{"formula": "trigonal Zr₂C", "sg": "P3̄m1", "xc": "r2SCAN", "N(E) within ~0.2 eV of E_F [states/eV per atom]": 0.608, "⟨v_F⟩ [10⁵ m/s]": 3.267}
{"formula": "monoclinic NiPtCoFe", "sg": "P2/m", "case": "(100) plane strained biaxially by +2%", "xc": "vdW-DF-C09", "N(E) within ~0.2 eV of E_F [states/eV per atom]": 0.871, "⟨v_F⟩ [10⁵ m/s]": 3.261, "spin polarisation in the vicinity of the Fermi level [%]": -55.61, "largest atomic spin magnetic moment [Bohr magnetons]": 2.852}
{"formula": "hexagonal VTiGe", "sg": "P6̄2m", "case": "same cell size and shape as TiCoGe", "xc": "PBEsol", "N(E) within ~0.2 eV of E_F [states/eV per atom]": 1.064}
{"formula": "tetragonal Pt₆ZrY", "sg": "P4/mmm", "xc": "PBEsol", "N(E) within ~0.2 eV of E_F [states/eV per atom]": 0.459, "G_H [GPa]": 99.38, "Hill-averaged Young's modulus [GPa]": 259.2, "C11 [GPa]": 320.1, "C12 [GPa]": 168.7, "C13 [GPa]": 172.5}